{"compound": "product-side complex on the gas-phase ligand-exchange pathway from TaF5 + In(CH3)3 to Ta(CH3)F4 + In(CH3)2F", "system": "singlet spin state", "method": "ωB97M-V//ωB97X-D3(BJ)", "remark": "not checked against measurements", "ΔH(298 K) relative to separated reactants [kJ/mol]": -113.0}
{"compound": "amorphous ternary oxide containing gallium and zinc in a mole ratio of 1 to 1", "system": "O atom (bonded to 1 Ga and 2 Zn; 3.29 Å from the defect) at interstitial H (charge -1; as a hydroxyl; nearest metals Zn at 2.2 Å, Ga at 2.5 Å, Zn at 2.5 Å, Zn at 2.7 Å and Ga at 3.0 Å)", "method": "HSE06 on r2SCAN geometries", "remark": "such values missed their lab check; a learned potential made the glass; metals trap two of the electrons", "C_Q(¹⁷O) [MHz]": 5.56}
{"compound": "bare β-Ga2O3(010)", "system": "F atom (in F4Mo; bonded to Mo, and to Ga of the surface; F-Mo 1.99 Å, F-surface Ga 1.94 Å) of reacted MoF6 (split into F4Mo (on Ga and O) and 2 × F (on Ga)), coverage 0.73 per nm²", "method": "HSE06 ΔSCF on r2SCAN+rVV10 geometries", "remark": "its lab check passed, but had no case like this; the surface is metastable, as it has a lower form; other products may be lower; less sure, as electrons probably drifted into a level that the hole pulls down", "BE(F 1s) relative to E_vac of the surface prior to adsorption (single-line experimental calibration) [eV]": 691.79}
{"compound": "Cl loss from adsorbed SiHCl3 to give SiHCl2* and Cl* on the Co/Si termination of CoSi(100) in the presence of preadsorbed Si (13.7 atoms nm⁻²)", "system": "in-plane cell area 1.17 nm²", "method": "RPBE//rev-vdW-DF2", "remark": "the saddle is mainly another motion than the bond's breaking; the reactant is unbound in this method, so this means little", "activation energy from the adsorbed reactant [eV]": 0.93}